* gaseous HfCl3(hmds), name: (bis(trimethylsilyl)amido)trichlorohafnium: PBE0-D3(BJ)//ωB97X-D3(BJ) (remark: not checked against measurements) vertical ionization energy 9.01 eV, adiabatic ionization energy 8.54 eV, vertical electron affinity 0.21 eV, adiabatic electron affinity 0.87 eV, anion vertical detachment energy 1.86 eV
* transfer of one hydrogen atom from CH3OH* to the surface, leaving CH3O*, on Rh(211) initially covered with 1.7 EtCp groups/nm², 1.78 nm² surface supercell: RPBE//rev-vdW-DF2 (remark: any barrier to entering the layer is left out) energy of the transition state relative to the gas-phase reactant 0.70 eV
* cubic zinc monoselenide, v(Se)–v(Se) pair, energetically preferred configuration in each charge state: DD-r2SCAN (remark: the pair may not be bound; not checked against measurements) transition level above valence band (+4/+2) 0.65 eV, pressure coefficient of the transition level's height above the valence band (+4/+2) -151 meV/GPa, pressure coefficient of the transition level's depth below the conduction band (+4/+2) 221 meV/GPa
* initially bare GaAs(110), after adsorbing 17.7 O per nm², 1.35 nm² cell: HSE06//r2SCAN+rVV10 (remark: a rebuilt layer, which a real surface needn't reach; r2SCAN+rVV10 missed its lab check on level shifts) highest occupied level of the slab's upper half (relative to vacuum) -6.17 eV, lowest unoccupied level of the slab's upper half (relative to vacuum) -3.71 eV
* zinc on the hafnium site near the interface of a-HfO2 on a-InGa3Zn2O8, depth 2.5 Å in a-HfO2 from interface 2, CN(O) = 6, EF at the a-InGa3Zn2O8 VBM, chemical potentials from hcp Zn and hcp Hf: HISS (remark: one site in one model; includes a wider rearrangement of the stack; not converged with the cell's size; a hybrid's energy for a metal is a doubtful reference; not checked against measurements) formation energy (charge 0) 8.37 eV
* amorphous oxide with a metal composition of In:Ga:Zn = 4:1:1, O atom (bonded to 2 In and 1 Ga; 3.52 Å from the defect) at an O vacancy holding two H (charge 0; as two H on metals; the missing O was bonded to 3 In; nearest metals In at 2.1 Å, In at 2.2 Å, In at 2.2 Å, In at 3.0 Å and In at 3.4 Å): DFT (r2SCAN) (remark: not checked against measurements; a learned potential made the glass; with the core hole its sign may differ) initial-state O 1s binding-energy shift (relative to its element's mean in the defect-free film) -0.22 eV, initial-state O 1s binding-energy shift (relative to the same atom without the defect) 0.01 eV
* amorphous oxide with a metal composition of In:Ga:Zn = 1:4:1, O atom (neighbours Ga at 1.80 Å (which has 4 O), Ga at 1.94 Å (4 O), Zn at 1.97 Å (5 O)), undefected host, quenched structure no. 2, broadening width 1 eV, energies corrected to reproduce the experimental peak in ZnO: r2SCAN with a full core hole (remark: such values missed their lab check; a learned potential made the glass) onset of the O K-edge absorption (where the cross-section reaches 0.25 Mb) 532.40 eV, centroid of the O K-edge absorption (over 528 to 548 eV) 539.04 eV, peak energy of the O K-edge absorption (1st of 4 peaks) 534.4 eV, peak energy of the O K-edge absorption (2nd of 4 peaks) 536.7 eV, peak energy of the O K-edge absorption (3rd of 4 peaks) 539.3 eV, peak energy of the O K-edge absorption (4th of 4 peaks) 546.7 eV
* reaction (EtCp)* → cyclo[C(CH2CH2)CHCHCHCH]* + H* on Al/Ru-terminated RuAl(110): rev-vdW-DF2 (remark: this method missed its lab check) activation barrier from the adsorbed reactant 0.50 eV
* wurtzite zinc monoxide, Ag(Zn)–v(Zn) pair, charge -2, spin 1/2, about Cs symmetry, nucleus: O with 4 Zn at 1.95 to 1.98 Å, 4.75 Å from the atom with the most spin, mean of 2 alike: DD-PBE0 on HSE06 geometries (remark: rough, as it's sensitive to the k-mesh) isotropic ¹⁷O hyperfine coupling a -2.38 MHz, axial ¹⁷O hyperfine coupling b (A∥ = a + 2b) -1.47 MHz
* hydroxylated monoclinic ZrO2(-111) with 2.3 terminal OH, 2.3 bridging OH and 2.3 H2O per nm², reaction O-H* + ZrCp(NMe2)3 → O-Zr(C5H5)(NMe2)2* + HNMe2 (first ligand exchange), surface cell area 1.33 nm²: rev-vdW-DF2//r2SCAN+rVV10 (remark: not checked against measurements) adsorption energy before reaction (negative if bound) -0.89 eV, reaction energy (from the separated reactants to the separated products) -1.36 eV, reaction energy (from the separated reactants to the separated products, at the best site found) -1.39 eV, reaction energy (from the separated reactants to the adsorbed products, before desorption) -1.02 eV
* non-crystalline SiOₓ of composition x = 1.75 (Si40O70 cell), reaction Si-O + H2 → Si-H + H-O of one molecule with one Si-O bond, single site selected for low ETS, d(Si–O) = 1.65 Å, θ(Si–O–Si) = 135°, attacked Si bonded to 3 O + 1 Si, leaving O to 2 Si: rev-vdW-DF2 on r2SCAN+rVV10 geometries (remark: barely checked against measurements; the glass is a bond-switching model; probably about 0.2 eV too low, to judge by coupled cluster on molecules) transition-state energy (relative to the free gas and the empty glass) 1.87 eV, activation barrier (from the molecule's lowest state beside the bond) 1.98 eV
* elemental iron (#229), tensile loading in the [110] direction, uniaxial stress state: DFT (PBEsol) (remark: past the first instability in PBEsol) magnetic moment (per 1-atom cell, at 30% tensile strain) 2.49 μB, magnetic moment (per 1-atom cell, at 32.5% tensile strain) 2.51 μB, magnetic moment (per 1-atom cell, at 35% tensile strain) 2.52 μB, magnetic moment (per 1-atom cell, at 37.5% tensile strain) 2.54 μB, magnetic moment (per 1-atom cell, at 40% tensile strain) 2.55 μB